First-principles data

PBE0-D3(BJ)/SMD//B3LYP-D4 gives peracetic acid oxidation of the Si–H bond of the Si model cluster SiH₂(SiH₃)–H in aqueous solution (+3 explicit H2O, 1 M etchant, 1-step oxidation, alternative to the lowest route found) (remark: this method missed its lab check) a largest free energy barrier at 25 °C measured from the reactants or any preceding minimum of 119.8 kJ/mol.
rev-vdW-DF2 predicts that Al(CH3CH(CH2)CH3)2(Me-amd) adsorbed on Al-terminated θ-CuAl2(001) (Me-amd: N,N'-dimethylacetamidinate) (remark: this method missed its lab check on binding energies) has a ΔG_ads (harmonic approximation, 200 °C, 10 Pa) of -0.16 eV, a ΔG_ads (harmonic approximation, 300 °C, 10 Pa) of 0.21 eV and a ΔG_ads (harmonic approximation, 400 °C, 10 Pa) of 0.58 eV.
PBEsol + dilute-defect thermodynamics predicts that a V_Al center in hexagonal Zr₄Al₃ (P6/mmm) (remark: not checked against measurements) has a low-T effective defect formation energy, E_f^eff, for the on-stoichiometry crystal of 2.01 eV.
PBEsol ΔSCF on r2SCAN+rVV10 geometries predicts that a C atom (bonded to 2 H and O, and to Cu of the surface) of intact adsorbed HCHO on clean Cu(111) (areal coverage of 1.14 per square nanometer) has a C 1s core-level binding energy relative to E_F (calibrated against one experimental peak) of 284.37 eV.
rev-vdW-DF2 gives solid Zr(C17H16)(Me)2 (C17H16 has SMILES CC(C)(c1ccc[cH-]1)c1cc[c-]2ccccc12) (crystalline molecular solid, P1̄ symmetry, primitive-cell Z = 2) a D_calc of 1.507 g/cc.
r2SCAN-D4//ωB97X-D3(BJ) predicts that ReI⁻ formation by electron attachment to gas-phase ReI₂ with loss of a neutral iodine atom (remark: not checked against measurements) has a thermodynamic threshold (T = 0 K) of 1.80 eV.
PBE0-D3(BJ)//ωB97X-D3(BJ) predicts that the gas-phase insertion TaCl5 + SiH2 → Ta(SiH2Cl)Cl4 (remark: the same calculation in ωB97M-V missed its lab check on transition metals' reaction enthalpies; the bond is only partly broken in the product) has a ΔH_rxn at 298 K of -215.7 kJ/mol.
rev-vdW-DF2 with HSE06 band edges gives a Crᵢ center in tetragonal BaTiO₃ (μ_i = μ_i(pure element) for every species) (remark: the perfect host is probably unstable at 0 K; a lower state may be missing; not checked against measurements) a defect formation energy at mid-gap of 0.96 eV and a lowest-formation-energy charge state at midgap of 3 e.
r2SCAN ΔSCF on HSE06 geometries gives an O atom (bonded to 1 H at 0.97 Å and 2 Hf at 2.18 to 2.25 Å; bonded to the added H; 1.2 Å into the amorphous HfO2 from the interface) at an O vacancy with added H (charge +3; 0.3 Å into the amorphous HfO2 from the interface) in a stack of non-crystalline HfO₂ layer over a non-crystalline In₃GaZn₂O₈ underlayer (remark: atoms' shifts narrowly missed their lab check; one small model of the interface; includes a wider rearrangement of the stack; atoms move off their sites; the passivant doesn't stay bonded at the defect) an O 1s chemical shift relative to the same atom in the absence of the defect of 2.56 eV.
r2SCAN+rVV10 predicts that tetragonal (P42/nmc) Hf₀.₅Zr₀.₅O₂ co-doped with 3.12 at.% Lu and 3.12 at.% Ta (cation basis) (unstressed, disorder represented by a single Hf₁₅Zr₁₅LuTaO₆₄ quasirandom cell) has an average Bader charge of Lu of 2.23 e, an average Bader charge of Hf of 2.74 e, an average Bader charge of Zr of 2.70 e, an average Bader charge of Ta of 3.01 e and an average Bader charge of O of -1.36 e.
r2SCAN meta-GGA gives an Al_La center in hexagonal La₂O₃ (P3̄m1) (charge 0, C3 but nearly C3v symmetry, atom: the defect's Al, with 4 O as neighbours) an Einstein wavenumber ν̃_E in the stiffest direction with the remaining atoms held fixed of 507 cm^-1, a ν̃_E (intermediate-stiffness axis, all other atoms fixed) of 504 cm^-1 and an Einstein-oscillator wavenumber ν̃_E for one atom vibrating along its axis of smallest force constant in an otherwise rigid lattice of 450 cm^-1.
harmonic transition-state theory on RPBE//rev-vdW-DF2 predicts that the elementary step C₂H₄* + O* → CH₂CH* + OH* on Ru(101̄5) has a 200 °C forward rate constant per site at unit coverages, log10(k/s⁻¹) of -3.5, a 300 °C forward rate constant per site at unit coverages, log10(k/s⁻¹) of -0.5, a 400 °C forward rate constant per site at unit coverages, log10(k/s⁻¹) of 1.5 and a log10(k_rev/s⁻¹) at 300 °C, per site at unit coverages of 4.3.
r2SCAN+rVV10//rev-vdW-DF2 predicts that the reaction 3 MoBr4(g) + SiCl4(g) + 8 H2(g) → Mo3Si(s) + 12 HBr(g) + 4 HCl(g) (remark: this method missed its lab check, putting depositions too far uphill) has an electronic contribution to the reaction energy of 5.45 eV, a Δ_rG at 200 °C, p_i = 1 bar for every gas of 2.73 eV, a Δ_rG at 300 °C, p_i = 1 bar for every gas of 2.18 eV and a Δ_rG at 400 °C, p_i = 1 bar for every gas of 1.66 eV.
r2SCAN meta-GGA predicts that a free-standing 1.23 nm thick (111) film of CoSi2 (Fm-3m) (12 atomic layers, both faces Si-terminated and cut 0.77 Å above the next Co layer, 300 K, current along [10-1]) (remark: not checked against measurements) has a ballistic Landauer conductance per unit width at μ − E_F = -0.2 eV of 13.6 G₀/nm, a ballistic Landauer conductance per unit width at μ − E_F = -0.1 eV of 13.7 G₀/nm, a ballistic Landauer conductance per unit width at μ − E_F = +0.1 eV of 12.1 G₀/nm and a ballistic Landauer conductance per unit width at μ − E_F = +0.2 eV of 10.3 G₀/nm.
a collision-limit estimate on ωB97M-V//PBE0-D3(BJ) gives the gas-phase reaction SnMe3(hfac) → SnMe3 + hfac (hfac: hexafluoroacetylacetonato) (remark: not checked against measurements) a log10(k∞,max/s⁻¹) at 200 °C of -19.4, a log10(k∞,max/s⁻¹) at 300 °C of -12.5 and a log10(k∞,max/s⁻¹) at 400 °C of -7.7.
LAK on r2SCAN geometries predicts that an In atom (bonded to 5 O; 3.90 Å from the defect) at an O vacancy holding one H (charge -1; as H on metal; the missing O was bonded to 2 In, 1 Ga and 1 Zn; nearest metals In at 1.3 Å, In at 2.1 Å, Ga at 2.3 Å, Zn at 2.7 Å and Ga at 3.4 Å) in non-crystalline InGaZnO₄ formed by cooling at 3 kelvin per picosecond (remark: such values missed their lab check, which had only other elements; a learned potential made the glass; metals trap two of the electrons, and in HSE06 such forms are almost never as stable as charge +1) has a ¹¹⁵In quadrupole coupling C_Q (eQV_zz/h) of -240 MHz.
HSE06 (relaxed in HSE06) predicts that interstitial H in amorphous In-Ga-Zn oxide (In:Ga:Zn = 1:2:1) (remark: a learned potential made the glass; not checked against measurements; the RPA puts such levels lower in energy; some of its traps are shallow in r2SCAN, and may ionise in a larger cell) has a site-to-site variation (standard deviation) of the +1/-1 defect level of 0.25 eV and a SD of the (+1/-1) CTL over sites, with any downhill hop taken in both charge states of 0.24 eV.
transition-state theory on optB88-vdW//r2SCAN+rVV10 predicts that the reaction Mo(MeCp)(CO)2(NO) → O* + C8H7MoNO2* (Mo(MeCp)(CO)2(NO) = dicarbonyl(methylcyclopentadienyl)(nitrosyl)molybdenum) at a full inhibitor layer of aniline (bound by aniline → C6H6N* + ½ H2; 2.0 per nm²), less one molecule per cell, on clean W(110) (in-plane cell area 1.48 nm², pressure of the gas 10 Pa) (remark: not checked against measurements; with estimated vibrations) has a common logarithm of the net per-site reaction rate in s⁻¹ at 150 °C, competition from other reactions ignored of 4.2, a common logarithm of the net per-site reaction rate in s⁻¹ at 250 °C, competition from other reactions ignored of 4.2 and a common logarithm of the net per-site reaction rate in s⁻¹ at 350 °C, competition from other reactions ignored of 4.1.
HSE06 on r2SCAN geometries gives an O atom (bonded to 1 In and 3 Zn; 3.84 Å from the defect) at an O vacancy holding one H (charge +1; as H on metal; the missing O was bonded to 1 In and 3 Zn; nearest metals Zn at 1.9 Å, Zn at 1.9 Å, Zn at 1.9 Å, In at 2.4 Å and Zn at 3.4 Å) in amorphous 1:1:4 indium-gallium-zinc oxide (remark: such values missed their lab check; a learned potential made the glass) a ¹⁷O NMR quadrupolar coupling parameter C_Q of -2.41 MHz.
r2SCAN meta-GGA gives wurtzite GaN with Mg on 8.33% of the cation sites and Hf on 8.33% of the cation sites ((0001) film at -2% biaxial strain, one quasi-random Ga40Mg4Hf4N48 cell) (remark: not checked against measurements) an electromechanical coupling coefficient k_t² of 1.8 %.
HSE06+D3(BJ) gives an S vacancy near the interface between amorphous Al₂O₃ and monolayer MoS₂, Al₂O₃ on top (1.5 Å into monolayer MoS₂ from interface 2, site bonded to 3 Mo) (remark: one site in one model) a total spin magnetic moment (q = -2) of 2 μ_B, a smallest Mo-Mo interatomic distance across the vacant site (charge state -2) of 3.16 Å and a maximum on-site spin moment from Hirshfeld partitioning, on Mo, charge state -2 of 0.69 μ_B.
RPBE at r2SCAN's lattice predicts that a C_N center in β-Si₃N₄ (C3-symmetric defect with net charge +1) has a C–N bond length at the defect of 1.687 Å.
r2SCAN meta-GGA gives Si at the coincidence interface of Cu(111) with Si-terminated 3C-SiC(111) (one solute per 0.72 nm² of interface, lattice-matched at 13:9 surface cells with a 13.9° twist, mismatch strain of -1.4% and -1.4% taken up by SiC) (remark: this method missed its lab check; an idealized interface, with no sites tried inside the SiC; the conductor would break within itself first) a Rice-Wang change in cleavage work per impurity atom (negative when embrittling), impurity left on the Cu side of the cleaved interface of -0.10 eV and a change in the Griffith work of interfacial separation due to the solute (solute on the Cu fracture surface) of -0.02 J/m2.
r2SCAN+rVV10//rev-vdW-DF2 predicts that the surface reaction Al(N(CH₃)₂)3Cl(ads) → Al(N(CH₃)₂)3(ads) + Cl(ads) on RuAl(100) with Al termination (remark: the same calculation in rev-vdW-DF2 missed its lab check) has an activation energy from the adsorbed reactant of 1.01 eV.
PBEsol + Boltzmann transport predicts that Al/Nb-terminated D022 Al3Nb(001) with a flat, clean surface (p(1×1) cell) (remark: the same calculation in r2SCAN missed its lab check on pure metals) has a diffusivity of surface scattering, 1 - p (0 if perfectly specular) of 0.014, a thickness-normalised excess resistivity Δρ·d for one surface of a thick film of 1.51 μΩ cm nm, a fraction of drift momentum lost in electron scattering, 1 - p, before relaxation (0 if specular) of 0.023 and a resistivity size-effect coefficient per surface, Δρ × t, thick-film limit, diffuse limit (p = 0) of 109.24 μΩ cm nm.
r2SCAN+rVV10 gives an isolated slab with 8 metal-atom layers built from bulk ferroelectric Pca21 Hf₀.₅Zr₀.₅O₂ in the (001) orientation (P along c, Hf and Zr ordered on alternate planes, 1×2 in-plane supercell, transfer of 1 O²⁻ per 53 Å² from the negative side to the positive side) (remark: not checked against measurements) a ratio of mid-film to bulk polar displacement along the bulk polar direction of 110 %, an in-plane polar displacement of cations relative to anions at the film centre (magnitude) of 0.008 Å and a surface-normal component of the polar displacement at mid-thickness (cations vs. anions, toward the positive face) of 0.317 Å.
ωB97M-V/C-PCM//B3LYP-D4 gives the aqueous oxidation of the Ge-Ge bond of Ge(GeH3)(SiH3)(OH)-GeH3 (a cluster model of SiGe) by HO2⁻ (microsolvated by 3 additional waters, 1 mol/L etchant, concerted oxidation) (remark: this method missed its lab check; the change with temperature is unreliable; ωB97M-V's barriers for Ge and SiGe are far above those from measured etch rates) a log10 of the pseudo-first-order Eyring rate constant per bond in s⁻¹ at 80 °C and 1 mol/L etchant of 1.0.
DFT (PBEsol) predicts that interstitial O at the metastable form of the coincidence interface of Al3Sc(111) with N-terminated wurtzite AlN(000-1) (one solute per 1.16 nm² of interface, lattice-matched at 4:13 surface cells with a 13.9° twist, mismatch strain of 3.2% and 3.2% taken up by AlN) (remark: not checked against measurements; an idealized interface, with no sites tried inside the AlN; the clean interface may be only metastable) has an E_seg,min (bulk interstitial reference in Al₃Sc, negative = bound) of -2.00 eV.
PBE0-D3(BJ)//ωB97X-D3(BJ) gives electron-attachment-induced NH₂ loss from gas-phase SnCl(NH₂)₃ giving SnCl(NH₂)₂⁻ (remark: not checked against measurements) a thermodynamic threshold (T = 0 K) of 0.31 eV.
r2SCAN+rVV10 + SOC predicts that an adsorbed gold atom on freestanding single-layer arsenene (β phase) (remark: such values missed their lab check) has a donor level (+/0) above E_v of 0.33 eV, a donor level (+/0) below E_c of 1.47 eV, a vacuum-aligned ε(+1/0) of -5.22 eV, an acceptor level (0/-) above E_v of 1.38 eV, an acceptor level (0/-) below E_c of 0.42 eV and a vacuum-aligned ε(0/-1) of -4.17 eV.
r2SCAN meta-GGA predicts that a Ga atom (neighbours O at 1.82, 1.88 and 1.88 Å; nearest metal Ga at 3.15 Å; 1.83 Å from the defect) with the most spin in its sphere at an O vacancy (charge +1; the missing O was bonded to 3 Ga; nearest metals Ga at 1.8 Å, Ga at 1.9 Å, Ga at 2.2 Å, Ga at 3.4 Å and Ga at 3.5 Å) in amorphous Ga2O3 (remark: a learned potential made the glass; this form is never the stable one in HSE06) has a N_s↑ − N_s↓ in the atom's PAW sphere of 0.128 electrons, a spin-up minus spin-down p occupancy of the atom's PAW sphere of 0.119 electrons and a d-projected spin population within the atomic PAW sphere of 0.006 electrons.
DFT (PBEsol) predicts that N-substituted t-phase HfO₂ (space group P42/nmc), 3.12% of anion sites N, 1.56% of O sites vacant for charge compensation (epitaxially matched to polar-phase (111) at +2% in-plane biaxial strain, oriented to minimize its own energy, Hf₃₂O₆₁N₂ cell) (remark: not checked against measurements; the tetragonal cell is distorted, and is tetragonal only on average) has a mean electronic dielectric constant of 5.22.